Simulation summary

## ZnGaGeN3 (Cc), (310) surface
r2SCAN results
E_surf: 1.98 J/m2

## Rb2Zn2Sb2I(105) (I4/mmm, tetragonal)
r2SCAN results
E_surf: 0.26 J/m2

## YNiZnSi2 (I-4m2), (112) surface, no spin
PBEsol results
E_surf: 1.54 J/m2

## Ta9As(001) (P4/nmm, tetragonal)
r2SCAN+rVV10 results
E_surf: 0.46 J/m2

## Mg6CBi2 (Fm-3m), (331) surface
r2SCAN results
E_surf: 0.72 J/m2

## NaPrSnSe3(131) (C2, monoclinic)
r2SCAN+rVV10 results
E_surf: 0.46 J/m2

## NiGeO3(10-14) (R-3, rhombohedral)
r2SCAN+U results
E_surf: 1.34 J/m2

## MgCdZn2P4 (P21), (102) surface
r2SCAN results
E_surf: 0.71 J/m2

## Ba2SnWO6(10-11) (R-3, rhombohedral)
r2SCAN results
remark: may be polar
E_surf: 0.49 J/m2

## Be2B3C2N7(001) (Cm, monoclinic)
r2SCAN+rVV10 results
E_surf: 0.21 J/m2

## LiMoOCl2F3(010) (P-1, triclinic)
r2SCAN+rVV10 results
E_surf: 0.26 J/m2

## BeSi2S(0001) (R3m, rhombohedral)
r2SCAN results
remark: may be polar
E_surf: 1.05 J/m2

## TaPt2 (Cmcm), (010) surface
r2SCAN results
E_surf: 1.94 J/m2

## SnGeSiO6(10-11) (P312, trigonal)
r2SCAN results
E_surf: 1.46 J/m2

## GaGeSiP(01-12) (R3m, rhombohedral)
r2SCAN results
remark: may be polar
E_surf: 1.17 J/m2

## BaPt3Zn2(11-21) (P6/mmm, hexagonal)
r2SCAN results
E_surf: 1.16 J/m2